First-principles data

We ran LDA on ZrTi3N4 in C2/m, #12 and found that its DOS within ~0.2 eV of EF is 0.404 states/eV per atom. When La2FeAlO6 in R-3, #148 (-4.5% uniaxial deformation along [0001], cell otherwise fixed) is calculated with PBEsol, the uniaxial stress (tension positive) is -18.57 GPa. We ran PET-OMat-S (machine-learned potential) on W2MoO9 in P4/mmm, #123 and found that its volume is 14 Å³ per atom. We ran LDA on K2LiVS4 in Fddd, #70 (biaxially strained by +1% in the (001) plane) and found that its volume is 23 Å³ per atom. When In4Al2B2Sb3As5 in Amm2 is calculated with r2SCAN, the volume is 25 Å³ per atom. We ran r2SCAN+rVV10 on MgAg2Cd in Fm-3m, #225 (remark: doubtful: it includes the strain energy of another functional's geometry) and found that its heat of formation is -0.1 eV per atom. We ran LDA on Sr2TiVO6 in P4/mmm, #123 ([100], [001] shear strain component = +2.25%) and found that its net magnetization is 0.1 Bohr magnetons per atom. When InGaAl2Sb4 in Pm, #6 (-1.5% [001] uniaxial strain) is calculated with PBEsol, the unit cell dimension a is 7.628 Å, the b-axis length is 4.441 Å, the length of lattice vector c is 7.533 Å, the volumetric mass density is 4.988 g cm⁻³, the ⟨dNN⟩ is 2.669 Å and the minimum distance from Al to its nearest neighbors is 2.655 Å. We ran r2SCAN on CdCu4O5 in I-4m2, #119 and found that its DOS within ~0.2 eV of EF is 0.986 states/eV per atom. We ran PET-MAD-S 1.6 (machine-learned potential) on SnSi5 in Amm2 and found that its lowest optical phonon frequency at Γ (imaginary shown as negative) is 61.93 cm^-1. When AgGaSn in I4mm, #107 (biaxially strained by +1% in the (001) plane) is calculated with PBEsol, the volume is 20 Å³ per atom. We ran PBEsol on TaNi3Cu3Ga in Pmmm (-2.4% uniaxial strain along [100], other dimensions held) and found that its DOS within ~0.2 eV of EF is 0.981 states/eV per atom and its strain-induced change in total energy is 7.015 meV per atom. When ZrWNi in Imma, #74 (FM spin arrangement) is calculated with PBE, the unit cell dimension a is 5.099 Å, the b-axis length is 5.164 Å, the length of lattice vector c is 7.516 Å, the volumetric mass density is 11.20 g cm⁻³ and the ⟨dNN⟩ is 2.711 Å. When Ba2CdHgSe4 in Pmn21 is calculated with PBEsol, the volume is 30 Å³ per atom. We ran PBEsol on Ca6MnN5 in P63/mcm, #193 (antiferromagnetic order between adjacent (0001) planes) and found that its net magnetization is 0.0 Bohr magnetons per atom. When Ga4AlP4As in Imm2, #44 is calculated with PBEsol, the volume is 21 Å³ per atom. When Pb2HfZrO6 in P4mm is calculated with PBE, the hole effective mass mh* harmonically averaged over directions is 0.599 m_e. When KScZr2O6 in I-42m, #121 is calculated with PBE+U (remark: doubtful), the electron band mass is 2.29 m_e. We ran PET-OMat-S (machine-learned potential) on CrRu4NbN6 in P-3m1, #164 (remark: without LO-TO splitting) and found that its highest-frequency Γ mode without LO–TO splitting is 584 cm^-1. When Sb2FeAlO6 in C2/m, #12 is calculated with r2SCAN, the DOS within ~0.2 eV of EF is 0.269 states/eV per atom and the spin polarization near EF is -59.21 %. We ran PBE on MgZnO2 in R-3m, #166 (biaxially strained by -0.75% in the (0001) plane) and found that its strain-induced change in total energy is 1.444 meV per atom and its mean in-plane normal stress in the tension-positive convention is -2.609 GPa. We ran PBEsol on Cs2Pb2Br3I3 in Pmm2 (remark: doubtful: it includes the strain energy of another functional's geometry) and found that its heat of formation is -1.3 eV per atom. When PdCo2 in P63/mmc, #194 is calculated with PBE, the DOS within ~0.2 eV of EF is 1.239 states/eV per atom, the spin polarization near EF is -79.68 % and the max. atomic spin moment ms is 1.927 Bohr magnetons. We ran PBE+U on Cs2V2Bi2O7 in Imm2 and found that its net magnetization is 0.3 Bohr magnetons per atom. We ran PBE on Sc4GaAlAs6 in P3m1, #156 and found that its hole effective mass mh* harmonically averaged over directions is 0.257 m_e. When a two-dimensional crystal of PtSSe is calculated with PW91, the computed Eg (direct) is 1.660 eV. When NbWMo2Se8 in P3m1 (at 8 GPa) is calculated with PBE+D3(BJ), the ΔV/V0 is -10.09 %. When VNi3GeSi3 in Pm, #6 is calculated with LDA, the DOS within ~0.2 eV of EF is 0.473 states/eV per atom. We ran rigid-ion Morse (force field) on Sn2GeSiO8 in Pm, #6 (biaxially strained by -3% in the (001) plane) and found that its strain-induced change in total energy is 23.22 meV per atom and its mean in-plane normal stress in the tension-positive convention is -12.28 GPa. We ran WC on BaTiO3 (barium titanate) in Pm-3m, #221 (lattice parameters set to PbTiO3 values) (remark: doubtful) and found that its hole effective mass mh* harmonically averaged over directions is 1.123 m_e. Experimentally, InAs (F-43m) has a Poisson's ratio of 0.28 (polycrystal), a longitudinal speed of sound of 4.28 km/s and a transverse speed of sound of 2.35 km/s. Experimentally, InAs (cubic, F-43m) has a Debye temperature of 251 K. Experimentally, InAs (sphalerite, F-43m) has a Vickers hardness of 3.3 GPa. When wurtzite indium arsenide is calculated with PBEsol (remark: doubtful), the elastic stiffness coefficient c44 is 20.64 GPa, the Voigt-Reuss-Hill Poisson ratio ν_VRH is 0.310, the Vickers hardness (empirical model) is 3.644 GPa, the polycrystalline longitudinal elastic wave velocity vl is 3.966 km/s, the transverse acoustic velocity vT in polycrystalline form is 2.080 km/s and the θD from elastic constants is 227.4 K. When PtHg2GaPb2 in R-3m, #166 is calculated with PBE, the computed VBM–CBM gap is 0.0 eV.